DFT results

With RPBE on rescaled r2SCAN geometries, we obtain for a free-standing 0.67 nm thick (110) film of Rh in Fm-3m (5 atomic layers, with 9.8 Cl atoms/nm² adsorbed in an ordered layer on the top face, 300 K, current along [001]) (remark: not checked against measurements; functionals differ widely on its moments; the adsorbed atoms are so close that they probably repel and overlap) a G_ball/W of 11.8 G₀/nm, a Sharvin conductance per unit cross section GSh/A of 1.34 ×10¹⁵ S/m², a ratio of ballistic conductance per cross-sectional area to that of the bulk of 0.577, a bulk-normalized conductivity (CRTA, same τ as bulk) of 0.257, a majority-spin fraction of the ballistic conductance of 48 % and a ballistic conductance relative to the clean film along the same crystal direction of 0.864.

With PBE0-D3(BJ), we obtain for the gas-phase reaction Mo(MeCp)(CO)2(NO) → Mo(CO)2(NO) + MeCp (remark: not checked against measurements) a bond dissociation enthalpy at 298 K of 476.7 kJ/mol and a reaction entropy change at 298 K, 1 bar of 215 J/(mol K).

With r2SCAN+rVV10, we obtain for the reaction HfCp(NMe2)3 → Hf(C5H5)(NMe2)2* + NMe2* (HfCp(NMe2)3 = (cyclopentadienyl)tris(dimethylamido)hafnium) at a full inhibitor layer of 1,3-dimethylimidazol-2-ylidene (bound by IMe → C5H7N2* + ½ H2; 3.4 per nm²), less one molecule per cell, on clean (111) facet of Cu (supercell area of 1.48 nm²) (remark: not checked against measurements; the inhibitors move aside, over an unknown barrier) an ETS − E(separated reactants) of 1.93 eV, an activation barrier relative to the adsorbed state of 2.92 eV, an ETS(inhibited) − ETS(uninhibited), each at its best site of 2.71 eV and a reaction energy with the products still adsorbed, referenced to the separated reactants of 1.35 eV.

Calculations on HfI4 adsorbed on clean (110) facet of W (supercell area of 1.13 nm²) with rev-vdW-DF2//r2SCAN+rVV10 (remark: this method missed its lab check on desorption) yield an E_ads of the molecule (negative = bound) of -4.93 eV.

With B2GP-PLYP-D3(BJ)//ωB97X-D3(BJ), we obtain for gaseous acac (name: the neutral radical of the acetylacetonato ligand) an AEA of 2.81 eV.

With ωB97M-V//ωB97X-D3(BJ), we obtain for the gas-phase DEA pathway of GaBr3(CO) with GaBr3⁻ as the ionic fragment and CO as the neutral fragment (remark: not checked against measurements) a 0 K thermochemical limit for the reaction of -1.79 eV.

With optB88-vdW//r2SCAN+rVV10, we obtain for the reaction AcOH → C2H3O2* + H* (by C-H scission; AcOH = acetic acid) on clean (0001) facet of Co (supercell area of 0.84 nm²) (remark: r2SCAN+rVV10 missed its lab check on barriers) an activation barrier relative to the adsorbed state of 0.97 eV and an ETS − E(separated reactants) of 0.20 eV.

Calculations on perovskite-structured BaTiO3 ((110) film clamped to the lattice of SrRuO3, space group Amm2, pseudocubic axes a ≤ b) with DFT-LDA (remark: not checked against measurements) yield an a of 3.934 Å, a lattice parameter b of 3.934 Å, a cell parameter along the c axis of 3.864 Å, a volume per f.u. of 59.77 Å^3, a mean bridging-anion bond angle between neighbouring octahedra of 174.9 ° and a largest absolute difference between a cell angle and 90° of 2.0 °.

With r2SCAN ΔSCF, we obtain for an O atom (neighbours Ga at 1.88 Å (which has 4 O), Zn at 2.17 Å (4 O), In at 2.20 Å (6 O), In at 2.23 Å (5 O); 2.69 Å from the defect) at an O vacancy (charge +2; the missing O was bonded to 3 In and 1 Ga; nearest metals Ga at 2.1 Å, In at 2.5 Å, In at 2.5 Å, In at 2.7 Å and In at 3.3 Å) in In-Ga-Zn oxide (amorphous, 3:1:1 metal atomic ratio) (remark: not checked against measurements; a learned potential made the glass; without the cell's charged background, about 0.2 eV higher per unit of positive charge) an O 1s binding energy relative to the average for oxygen in the defect-free film of 0.56 eV.

With HISS, we obtain for C on Si's site next to interstitial Cu in diamond cubic Si in Fd-3m (net spin 1 μB at charge 0 and 0 μB at charge -1, in a metastable form at charge 0) (remark: one charge is never the lowest (negative U); the pair isn't bound at some charges; one vibration describes it poorly; such barriers missed their lab check, and real ones can be far lower) a classical thermal barrier for electron capture from the 1D configuration-coordinate model, starting charge state 0 of 0.02 eV, an electron capture barrier from Marcus theory (initial charge state 0) of 0.01 eV and a Marcus-theory energy barrier to hole capture, initial charge -1 of 0.21 eV.

Calculations on the reaction SiHF2* → SiF2* + H* on Si-terminated Mo3Si(110) with RPBE//rev-vdW-DF2 yield an activation barrier relative to the adsorbed reactant of 0.42 eV.

With rev-vdW-DF2, we obtain for the reaction Ta(N(CH3)2)(NH2)* → Ta(HN(CH3)2)(NH)* on N-terminated ε-TaN(10-11) (remark: this method puts whole depositions too far uphill) a ΔE of reaction with adsorbates at infinite separation of 0.30 eV.

Calculations on the reaction Ni(CH2CHCH2)(Cp)* → Ni(Cp)* + CH2CHCH2* on Al/Ni-terminated NiAl(110) precovered with 2.1 CH2CHCH2 per nm² (0.94 nm² cell) with RPBE//rev-vdW-DF2 (remark: DFT didn't follow the whole path) yield an ETS relative to the gas-phase reactant of 1.86 eV.

Calculations on a cluster of 2 Pt atoms on the bare GaN(10-10) surface (adsorbed without reacting with the surface) with r2SCAN+rVV10 (remark: this method missed its lab check) yield an energy of the heaped or upright form less the flat-lying form of 1.77 eV.

Calculations on the point defect C_i in c-indium sesquioxide with r2SCAN meta-GGA yield a nearest-neighbor C-O distance (charge state +4) of 1.28 Å and a nearest-neighbor C-O distance (charge state +2) of 1.30 Å.

With r2SCAN meta-GGA, we obtain for a Ga atom (bonded to 4 O at 1.81 to 1.91 Å) (the 2nd highest in coupling of 3 such) in reduced-density amorphous InGaZnO4 (ρ = 4.75 g cm⁻³) (sample 6, generated by quenching, no defect introduced) (remark: such values missed their lab check; a learned potential made the glass; the sign means little, as η is near 1) a NQCC C_Q for Ga-71 of 14.7 MHz and an EFG tensor asymmetry of 1.